Simulation summary

r2SCAN+rVV10 gives high-pressure monoclinic niobium trisulphide a net magnetic moment of 0.00 μB per atom.
r²SCAN gives HfTi3 in R-3m a net magnetic moment of 0.00 μB per atom.
r2SCAN+rVV10 gives Ag4ZnS3 in Pm a net magnetic moment of 0.00 μB per atom.
r²SCAN predicts that Ca4AuSb3 in I-42d has a net magnetic moment of 0.00 μB per atom.